DD-PBE0 on HSE06 geometries gives Fe on Si's site in zinc-blende SiGe (F-43m) (an ordered alloy, charge -1, spin 5/2, about Td symmetry, nucleus: Fe with 4 Ge at 2.43 Å, part of the defect and with the most spin) (remark: the ground state is unsure) a Voronoi atomic spin population ρ of 3.642 electrons.
r2SCAN on HSE06 geometries predicts that the Si_As-V_Ga complex in zinc-blende gallium arsenide (F-43m) (charge -1, spin 1/2, about Cs symmetry, nucleus: Ga with 4 As at 2.45 to 2.47 Å, 2.46 Å from the atom with the most spin, mean of 2 alike) (remark: this charge is never the stable one) has a Voronoi atomic spin population ρ of 0.018 electrons.
HSE predicts that Ga on Si's site next to Sn on Si's site in alpha-quartz SiO2 (P3221) (charge 0, spin 1/2, about C1 symmetry, nucleus: Si with 4 O at 1.60 to 1.62 Å, 3.79 Å from the atom with the most spin) has a Voronoi atomic spin population ρ of 0.000 electrons and an integrated d spin density inside the atomic PAW sphere of 0.001 electrons.
HSE predicts that the Lu_Hf-Cu_i complex in baddeleyite-type hafnium oxide (charge +1, spin 1/2, about C1 symmetry, nucleus: Cu with 4 O at 1.90 to 1.92 Å and 2 Hf at 2.55 Å, part of the defect and with the most spin) has a Voronoi atomic spin population ρ of 0.635 electrons, a s contribution to the site's PAW-sphere spin magnetisation of -0.001 electrons, a p-orbital spin population in the atom's PAW sphere of -0.006 electrons and an integrated d spin density inside the atomic PAW sphere of 0.657 electrons.
HSE gives the F_O-Y_Ti complex in anatase (titanium dioxide) (charge +1, spin 1/2, about C2v symmetry, nucleus: Y with 5 O at 2.14 to 2.33 Å and 1 F at 2.22 Å, part of the defect, 2.33 Å from the atom with the most spin) (remark: a lower, rearranged state exists) a Voronoi atomic spin population ρ of -0.002 electrons, a s contribution to the site's PAW-sphere spin magnetisation of -0.001 electrons, a p-orbital spin population in the atom's PAW sphere of -0.002 electrons and an integrated d spin density inside the atomic PAW sphere of -0.004 electrons.
PBEsol on HSE06 geometries gives S on Si's site next to Te on Si's site in diamond cubic Si (Fd-3m) (charge +1, spin 1/2, about Cs symmetry, nucleus: Si with 1 S at 2.31 Å and 3 Si at 2.33 to 2.35 Å, with the most spin, mean of 2 alike) (remark: probably depends on the cell's size; sensitive to the k-mesh) a Voronoi atomic spin population ρ of 0.067 electrons.
PBEsol on HSE06 geometries gives the Ge_Zr-Ti_Zr complex in monoclinic zirconia (P21/c) (charge +1, spin 1/2, about C1 symmetry, nucleus: Ti with 7 O at 1.84 to 2.44 Å, part of the defect, 2.02 Å from the atom with the most spin) (remark: a lower, rearranged state exists) a Voronoi atomic spin population ρ of -0.025 electrons.
PBEsol on HSE06 geometries predicts that an Ag_Si center in beta-silicon nitride (charge 0, spin 3/2, about Cs symmetry, nucleus: Si with 4 N at 1.72 to 1.73 Å, 1.73 Å from the atom with the most spin, the lower in axial coupling's size of 2 such) has a Voronoi atomic spin population ρ of 0.009 electrons.